Compound; Space group; Case; Theory; Mean distance to the nearest neighbour [Å]; Mean distance from the Ge site to its 8 nearest neighbours [Å]
MnNi2Ge; Fm-3m; on the lattice of MnNi2Sb; PBEsol; 2.583; 2.583